Simulation summary

InAlPAs (P3m1), (11-20) surface, 6.1 Å film by PBEsol => mean distance to the nearest neighbour 2.428 Å, distance between the film's outermost nuclei 4.779 Å, shortest distance between two atoms 2.330 Å
GaAlNAs (11-20) (No. 156), t_film = 3.6 Å by PBE => ionization energy 5.33 eV
I-Cu2WS4, ultrathin sheet, 1L by LDA (remark: doubtful: it includes the strain energy of another functional's geometry) => energy of formation -0.48 eV/atom
CsAg3S2 (C2/m), (100) surface, 21.9 Å film by LDA (remark: doubtful: it includes the strain energy of another functional's geometry) => surface energy 0.69 J/m2
SnSi2Ge3 (No. 119) by LDA (remark: doubtful: the gap is so narrow that the bands may be inverted) => hole mass (harmonic mean over directions) 0.076 m_e
ThRu3B2 (No. 191), neutral Ru vacancy (V_Ru), 36-atom supercell, referenced to the pure elements by PET-OMat-S (machine-learned potential) => defect formation energy 2.36 eV
Ga4AlP3As2 (No. 8) by r2SCAN => calculated widest gap near the Fermi level 1.561 eV, calculated gap between filled and empty levels 1.561 eV
LuRu2Si2 (No. 139), neutral Ru on the Lu site (Ru_Lu), 25-atom supercell, referenced to the pure elements by PBEsol (remark: doubtful: it includes the strain energy of another functional's geometry) => defect formation energy 4.49 eV
NiZnGaBi (11-20) (No. 156), t_film = 6.1 Å by RPBE => density of states within about 0.2 eV of the Fermi level 0.552 states/eV per atom
H2CdO2, P-for-O substitution (P_O) in a sheet, 12.5% P-doped by LDA (remark: doubtful) => work function 3.30 eV
InAl2P2As (11-20) (No. 156), t_film = 6.0 Å by PBEsol => mean distance to the nearest neighbour 2.387 Å, distance between the film's outermost nuclei 4.646 Å, shortest distance between two atoms 2.319 Å
fcc Cu (110), t_film = 3.8 Å by AM05 (remark: doubtful: it includes the strain energy of another functional's geometry) => surface energy 1.88 J/m2; vs observed: Cu (Fm-3m): mean surface energy = 1.7 J/m² (approximate, solid-vapour)
Ge2Sb2Te5 (Cm) by LDA => volume 29.3 Å³/atom
Mg4AsBr5 (No. 189) by r2SCAN => hole mass (harmonic mean over directions) 1.779 m_e, shear modulus (Hill average) 10.07 GPa, Young's modulus (Hill average) 27.24 GPa, elastic constant C11 40.86 GPa, elastic constant C12 33.61 GPa, elastic constant C13 14.19 GPa
antifluorite Li2Se (111) (No. 225), t_film = 17.4 Å by r2SCAN+SOC => calculated band gap 3.56 eV
InGaSbAs (11-20) (No. 160), t_film = 10.8 Å by LDA => ionization energy 4.87 eV